| Compound | Space group | Case | Functional | Remark | Result | lab value |
|---|---|---|---|---|---|---|
| Hf3LiAl2 | P4/mmm | - | vdW-DF3-opt1 | - | lowest optical phonon at the zone centre (negative if imaginary) 53.81 cm⁻¹ | - |
| Sr4HfPbO8 | P2/m | shear strain of +4.5% between the [001] and [010] directions | DFT (r2SCAN) | - | mean distance to the nearest neighbour 2.236 Å; shortest distance from Sr to its first shell of neighbours 2.471 Å; longest distance from Sr to its first shell of neighbours 2.932 Å | - |
| NaBe4As3 | R-3m | - | r²SCANh | - | computed band gap 1.37 eV | - |
| Al3NP2 | Imm2 | - | hybrid DFT (HSE06) | - | lattice constant a 3.586 Å; lattice constant b 10.90 Å; lattice constant c 5.039 Å; density 2.645 g/cm³; mean distance to the nearest neighbour 2.063 Å; shortest distance from N to its first shell of neighbours 1.902 Å | - |
| ordered RbCl0.25Br0.75 | Pm-3m | - | DFT (r2SCAN) | - | lowest optical phonon at the zone centre (negative if imaginary) 32.24 cm⁻¹ | - |
| α-NbPd3 | - | - | DFT (r2SCAN) | - | density of states within about 0.2 eV of the Fermi level 0.453 states/eV per atom; mean Fermi velocity 4.745 10⁵ m/s | - |
| LuNbS4 | I4_1/a | - | DFT (PBEsol) | doubtful: two programs disagree under PBEsol | hole mass (harmonic mean over directions) 1.133 m_e | - |
| CaAgAsO4 | Cmcm | - | hybrid DFT (HSE06) | - | computed band gap 3.16 eV | - |
| RbAg2AuS2 | C2/m | (010) in-plane biaxial strain of +1.6% | r²SCAN+rVV10 | - | computed band gap 1.82 eV | - |
| V5Pb | Cmmm | - | DFT (r2SCAN) | without LO-TO splitting | highest zone-center phonon frequency 320 cm⁻¹ | - |
| Cu5Sn | R32 | on the lattice of Cu5Ge | DFT (r2SCAN) | - | resistivity times mean free path, ρλ (along c) 11.37 10⁻¹⁶ Ω m² | - |
| barium hexafluoroplumbate (BaPbF6) | R-3 | - | DFT (r2SCAN) | - | lattice constant a 7.448 Å; lattice constant c 7.518 Å; density 6.324 g/cm³; mean distance to the nearest neighbour 2.169 Å | - |
| CsN3 | P4/mmm | - | hybrid DFT (HSE06) | - | lattice constant a 4.050 Å; lattice constant c 5.712 Å; density 3.101 g/cm³; mean distance to the nearest neighbour 1.712 Å | CsN3 (I4/mcm): density 3.5 g/cm³ (approximate) |
| La4O | Pm-3m | (110) in-plane biaxial strain of -1.6% | hybrid DFT (HSE06) | - | volume 27.9 Å³ per atom | - |
| Au3Cu2Sn | R32 | - | hybrid DFT (HSE06) | - | lowest optical phonon at the zone centre (negative if imaginary) 12.01 cm⁻¹ | - |
| lonsdaleite silicon | - | +1% axial strain in the [0001] direction | GFN1-xTB (tight binding) | - | computed smallest direct gap 0.888 eV | unstrained Si (Fd-3m): smallest direct gap 3.4 eV (298 K, at Γ) |